- Cu: the Cu(100) surface with 1 O and 1 H added, structure 8060dd: PBEsol energy relative to the initial configuration -0.34 eV
- Si: silicon with 1 B and 3 N added, and 3 Si removed, structure 5ab357: r2SCAN energy relative to the initial configuration 0.16 eV
- SiC: 4H-SiC with 1 C and 1 N added, and 2 Si removed, structure 7cc585: PBEsol energy relative to the initial configuration -6.93 eV
- HfO2: monoclinic HfO2 with 3 H added, in charge state +1, structure a9db79: PBEsol energy relative to the initial configuration -0.76 eV
- SiO2: α-quartz with 1 Ge and 3 O added, and 1 Si removed, structure 1c50db: PBEsol energy relative to the initial configuration -0.32 eV
- MoS2: monolayer MoS2 with 1 Mo and 2 S removed, structure ba11cd: PBEsol energy relative to the initial configuration 0.82 eV
- Ru: the Ru(0001) surface with 1 O, 2 Ru and 1 H added, structure dc8448: r2SCAN energy relative to the initial configuration -0.96 eV
- BN: monolayer hexagonal BN with 1 B, 1 F and 1 O added, and 2 N removed, structure 972642: PBEsol energy relative to the initial configuration 0.65 eV
- GaN supercell with 1 extra C, 1 extra O and 1 missing N (q = +2, structure 170041): PBEsol energy relative to the initial configuration -1.30 eV
- MgO: MgO with 1 B, 1 C and 1 H added, and 1 O removed, in charge state +2, structure ee559f: PBEsol energy relative to the initial configuration -2.12 eV
- AlN: AlN with 2 C and 1 H added, structure 9d6d98: PBEsol energy relative to the initial configuration -4.75 eV
- Al2O3: α-Al2O3 with 1 C, 1 N and 1 O added, and 2 Al removed, in charge state −1, structure 8d2957: PBEsol energy relative to the initial configuration -1.89 eV
- Ge: the Ge(001) surface with 3 P and 3 H added, structure aaebde: r2SCAN energy relative to the initial configuration -0.18 eV